formula & case & theory & remark & log10 k_fwd (s⁻¹) at 200 °C & log10 k_fwd (s⁻¹) at 300 °C & log10 k_fwd (s⁻¹) at 400 °C & lg(k_rev/s⁻¹) at 300 °C, site-normalised, unit coverages \\
\hline
HCOOH* → COOH* + H* on Ru(0001) with 3.1 Me-amd per nm² & 1.59 nm² cell, Me-amd: N,N'-dimethylacetamidinate & harmonic transition-state theory on optB88-vdW//rev-vdW-DF2 & the same calculation in rev-vdW-DF2 missed its lab check on clean surfaces' barriers & 7.5 & 8.2 & 8.7 & 2.5 \\